Computed values

- Sc3AsTe(010) (space group P21/m, #11), 7.9 Å film: GGA-PBEsol work function φ 3.54 eV
- LuAuIn(10-10) (space group P-62m, #189), 20.0 Å film: vdW-DF2 work function φ 4.13 eV
- TiPtNiZn(100) (space group I-4m2, #119), 7.6 Å film: r²SCAN+rVV10 work function φ 4.58 eV
- YAuAgIn(110) (space group F-43m, #216), 9.7 Å film: r²SCAN work function φ 3.83 eV
- TaOsSb(110) (space group F-43m, #216), 10.9 Å film: LDA work function φ 4.58 eV
- Pt2Ag3(001) (space group I4/mmm, #139), 10.3 Å film: r²SCAN+SOC work function φ 4.43 eV
- PtTa2S6 (space group C2/m, #12), isolated sheet, 1 layer: rVV10 work function φ 5.66 eV
- LaPd2Sn2(010) (space group C2/m, #12), 13.6 Å film: HSE work function φ 3.97 eV
- Mg4PdBi (space group C2/c), (001) surface, 5.3 Å film: GGA-PBEsol work function φ 3.96 eV
- Mo2Ge3(100) (space group C2/m, #12), 11.1 Å film: GGA-PBEsol work function φ 4.86 eV
- Hf2Co2In(100) (space group P4/mbm, #127), 7.1 Å film: HSE work function φ 3.64 eV
- Ag5In2Sn2 (space group P-1), (001) surface, 11.2 Å film: HISS work function φ 4.04 eV
- InGa2Sn(101) (space group P4/nmm, #129), 4.1 Å film: GGA-PBEsol work function φ 4.30 eV
- Ni3In2 (space group P63/mmc), (10-11) surface, 8.5 Å film: vdW-DF3-opt1 work function φ 4.57 eV
- CoAu5In4(010) (space group Cm, #8), 4.4 Å film: GGA-PBEsol work function φ 4.51 eV
- TiRh2Al(100) (space group I4/mmm, #139), 4.1 Å film: mBEEF work function φ 4.51 eV